Calculated properties

- B2 CuZn(110) surface, 8.2 Å thick film: MACE-MPA-0 (machine-learned potential) specific surface energy 1.02 J/m2